DFT (r2SCAN) predicts that rhombohedral Mg₂BiSbO₆ in R-3, #148 has a unit-cell parameter a of 5.280 Å, a c-axis lattice parameter of 16.35 Å, a ρ_calc of 5.997 g cm⁻³ and an average nearest-neighbor distance ⟨dNN⟩ of 2.042 Å.